formula	space group	case	functional	remark	result
3C-SiC	F-43m	F on C's site, 3C polytype, charge +2, spin 1/2, about C3v symmetry, nucleus: C with 4 Si at 1.87 to 1.89 Å, 4.53 Å from the atom with the most spin, mean of 6 alike	hybrid DFT (HSE06)	probably depends on the cell's size	principal ¹³C hyperfine value (smallest in size) 15.0 MHz; principal ¹³C hyperfine value (middle in size) 15.0 MHz; principal ¹³C hyperfine value (largest in size) 15.5 MHz; core-polarization part of the isotropic ¹³C hyperfine coupling 0.28 MHz
amorphous InGaZnO4	-	Ga atom (bonded to 4 O at 1.80 to 1.88 Å) (the 2nd highest in coupling of 3 such), defect-free, quenched sample 3	HSE06 on r2SCAN geometries	such values missed their lab check; a learned potential made the glass	quadrupole coupling C_Q of ⁷¹Ga 17.3 MHz
dissociative electron ionisation of an isolated PdOBr molecule into PdO⁺, atomic bromine and 2 outgoing electrons	-	-	r2SCAN-D4//ωB97X-D3(BJ)	not checked against measurements	thermochemical threshold energy at 0 K 11.80 eV
aqueous conversion of [HfF2(OH)3(H2O)]⁻ (octahedral, singlet) to [HfF2(OH)3(H2O)2]⁻ (pentagonal bipyramidal, singlet)	-	liquid water as the balancing species	ωB97M-V/SMD//B3LYP-D4 with no outer waters	not checked against measurements	standard Gibbs energy change at 25 °C 29.2 kJ/mol
HfO₂:Ba (Pca2₁, 3.12% cation-site substitution, 1.56% of O sites vacant for charge balance)	-	(111) thin film, -1% epitaxial strain, one Hf₃₁BaO₆₃ SQS supercell, lowest unconstrained path found for ferroelectric switching of 32 f.u.	DFT (PBEsol)	not checked against measurements	switching barrier 36.7 meV per formula unit
a-In–Ga–Zn–O with cation ratio In:Ga:Zn = 5:1:3	-	O atom (bonded to 2 In and 2 Zn; 3.29 Å from the defect) at an O vacancy (charge 0; the missing O was bonded to 1 Ga and 2 Zn; nearest metals Ga at 1.6 Å, Zn at 1.7 Å, Zn at 1.8 Å, In at 3.0 Å and Ga at 3.4 Å)	LAK on r2SCAN geometries	such values missed their lab check; a learned potential made the glass	quadrupole coupling C_Q of ¹⁷O -1.51 MHz
the gas-phase dissociative ionization e⁻ + IrMe(CO) → Ir(CO) + CH3⁺ + 2 e⁻	-	-	ωB97M-V//ωB97X-D3(BJ)	not checked against measurements	thermochemical threshold energy at 0 K 11.98 eV
(100) surface of Si₀.₅Ge₀.₅ in the 2×1 reconstruction with one H at each end of every dimer	-	etch step (*Ge)2(*SiH)GeH + Cl(g) → (*Ge)2(*SiH)Ge• + HCl(g) (Cl• taking H), cell area 1.22 nm²	r2SCAN+rVV10	its k-points omit Γ, so the gap may be too wide; one random arrangement of the alloy	highest occupied level of the slab (before the step, relative to vacuum) -5.06 eV; lowest unoccupied level of the slab (before the step, relative to vacuum) -3.38 eV; highest occupied level of the slab (after the step, with any gaseous product gone, relative to vacuum) -4.99 eV; lowest unoccupied level of the slab (after the step, with any gaseous product gone, relative to vacuum) -4.10 eV